DFT results

crystal  space group  method  remark  enthalpy of mixing ΔH_mix from the Pm-3m end members RaTiO3 and RaZrO3 [meV atom⁻¹]
Ra2ZrTiO6  Fm-3m  r2SCAN  doubtful: the cell and its end members may not have kept one structure  -5.462